{"formula": "hexagonal Al2AuAgO4(11-20) slab", "sg": "P-6m2", "case": "thickness t = 7.2 Å", "xc": "vdW-DF-C09", "remark": "doubtful: it includes the strain energy of another functional's geometry", "surface energy σ [J/m2]": 1.9}
{"formula": "cubic AlNiMoTa(110) slab", "sg": "F-43m", "case": "thickness t = 10.8 Å", "xc": "EAM (force field)", "surface energy σ [J/m2]": 1.5}
{"formula": "monoclinic ZnNaKO2(001) slab", "sg": "C2/c", "case": "thickness t = 8.9 Å", "xc": "LDA", "remark": "doubtful: it includes the strain energy of another functional's geometry", "surface energy σ [J/m2]": 0.6}
{"formula": "rhombohedral Cu2Co3(10-11) slab", "sg": "R-3m", "case": "thickness t = 6.4 Å", "xc": "r²SCAN", "surface energy σ [J/m2]": 2.3}
{"formula": "tetragonal Ni4Rh(110) slab", "sg": "I4/mmm", "case": "thickness t = 3.6 Å", "xc": "MACE-MPA-0 (machine-learned potential)", "surface energy σ [J/m2]": 2.1}
{"formula": "Au2CuSn3", "sg": "C2/m", "case": "(100) surface, 19.5 Å film", "xc": "r2SCAN+SOC", "remark": "doubtful: it includes the strain energy of another functional's geometry", "surface energy σ [J/m2]": 0.9}
{"formula": "tetragonal AlAuTi(110) slab", "sg": "I4mm", "case": "thickness t = 10.4 Å", "xc": "EAM (force field)", "surface energy σ [J/m2]": 1.1}
{"formula": "orthorhombic Mo6Ti(100) slab", "sg": "Fmmm", "case": "thickness t = 7.8 Å", "xc": "r²SCAN", "surface energy σ [J/m2]": 3.3}
{"formula": "monoclinic BiCuO3(001) slab", "sg": "P2_1/c", "case": "thickness t = 16.7 Å", "xc": "r²SCAN", "surface energy σ [J/m2]": 0.4}
{"formula": "tetragonal Ga2AgPt3(110) slab", "sg": "P4/mmm", "case": "thickness t = 4.0 Å", "xc": "r²SCAN", "surface energy σ [J/m2]": 1.2}
{"formula": "Ag2Cu3In", "sg": "Cm", "case": "(010) surface, 9.1 Å film", "xc": "LDA", "remark": "doubtful: it includes the strain energy of another functional's geometry", "surface energy σ [J/m2]": 1.4}
{"formula": "monoclinic SnInPt2Ba(010) slab", "sg": "P2_1/m", "case": "thickness t = 9.3 Å", "xc": "r2SCAN+SOC", "remark": "doubtful: it includes the strain energy of another functional's geometry", "surface energy σ [J/m2]": 0.8}
{"formula": "orthorhombic Zr5C4N(010) slab", "sg": "Immm", "case": "thickness t = 9.3 Å", "xc": "r2SCAN+D3(BJ)-ATM", "surface energy σ [J/m2]": 1.9}
{"formula": "CoB", "sg": "I41/amd", "case": "(110) surface, 6.2 Å film", "xc": "HSE06", "remark": "doubtful: it includes the strain energy of another functional's geometry", "surface energy σ [J/m2]": 2.6}
{"formula": "roterbärite (BiPdCuSe3)", "case": "(001) face, thickness t = 6.7 Å", "xc": "GGA-PBEsol", "surface energy σ [J/m2]": 0.3}
{"formula": "cubic RhAsTe(001) slab", "sg": "P2_13", "case": "thickness t = 15.4 Å", "xc": "LDA", "remark": "doubtful: it includes the strain energy of another functional's geometry", "surface energy σ [J/m2]": 1.2}
{"formula": "monoclinic ThNa2K2O4(001) slab", "sg": "C2/m", "case": "thickness t = 7.1 Å", "xc": "HSE06", "surface energy σ [J/m2]": 0.3}
{"formula": "Ta3W2Mo", "sg": "Cmmm", "case": "(010) surface, 20.3 Å film", "xc": "HSE06", "remark": "doubtful: it includes the strain energy of another functional's geometry", "surface energy σ [J/m2]": 3.1}
{"formula": "monoclinic BiPbO2F(001) slab", "sg": "P2_1/m", "case": "thickness t = 14.4 Å", "xc": "r2SCAN+rVV10", "surface energy σ [J/m2]": 0.6}
{"formula": "KSr2RuO5", "sg": "Immm", "case": "(010) surface, 12.2 Å film", "xc": "HSE06", "remark": "not the ground state; doubtful: it includes the strain energy of another functional's geometry", "surface energy σ [J/m2]": 1.0}
{"formula": "Mg3TiNi4", "sg": "P4/mmm", "case": "(110) surface, 8.4 Å film", "xc": "GGA-PBEsol", "surface energy σ [J/m2]": 1.5}
{"formula": "Sr2PtZn", "sg": "P21/m", "case": "(100) surface, 17.3 Å film", "xc": "r²SCAN", "surface energy σ [J/m2]": 0.6}
{"formula": "trigonal NaCsPH(11-20) slab", "sg": "P3m1", "case": "thickness t = 15.2 Å", "xc": "r2SCAN+D3(BJ)", "surface energy σ [J/m2]": 0.4}
{"formula": "tetragonal Pd7Nb(100) slab", "sg": "I4/mmm", "case": "thickness t = 5.9 Å", "xc": "r2SCAN+SOC", "remark": "doubtful: it includes the strain energy of another functional's geometry", "surface energy σ [J/m2]": 2.0}
{"formula": "Sc3Hf2NbN6", "sg": "C2/m", "case": "(010) surface, 4.7 Å film", "xc": "SevenNet-l3i5 (machine-learned potential)", "surface energy σ [J/m2]": 2.6}
{"formula": "tetragonal GaAg2CaS4(100) slab", "sg": "I-42m", "case": "thickness t = 10.2 Å", "xc": "HSE06", "remark": "doubtful: it includes the strain energy of another functional's geometry", "surface energy σ [J/m2]": 0.4}
{"formula": "CaMgLa2", "sg": "P4mm", "case": "(110) surface, 5.2 Å film", "xc": "MACE-MPA-0 (machine-learned potential)", "surface energy σ [J/m2]": 0.6}
{"formula": "hexagonal InAuZr(11-20) slab", "sg": "P6_3/mmc", "case": "thickness t = 4.8 Å", "xc": "HSE06", "remark": "doubtful: it includes the strain energy of another functional's geometry", "surface energy σ [J/m2]": 1.3}
{"formula": "monoclinic Bi6Y5La(010) slab", "sg": "C2/m", "case": "thickness t = 13.4 Å", "xc": "r²SCAN", "surface energy σ [J/m2]": 1.0}
{"formula": "rhombohedral NiPt2Co(11-20) slab", "sg": "R-3m", "case": "thickness t = 8.0 Å", "xc": "EAM (force field)", "surface energy σ [J/m2]": 2.6}
{"formula": "tetragonal CuFe2Hf3(110) slab", "sg": "P4/mmm", "case": "thickness t = 4.4 Å", "xc": "r²SCAN", "surface energy σ [J/m2]": 2.0}
{"formula": "orthorhombic Ni2PtRu3(100) slab", "sg": "Pmma", "case": "thickness t = 3.7 Å", "xc": "r²SCAN", "surface energy σ [J/m2]": 2.5}